Benchmark for ScIr3C (Pm-3m)

### Lattice constant a
| source | value | notes |
|---|---|---|
| r2SCAN | 4.12 Å | calculated |
| expt. | 3.994 Å | filled Cu3Au type, slightly carbon-deficient ScIr3C1-x, in equilibrium with ScIr2 and C |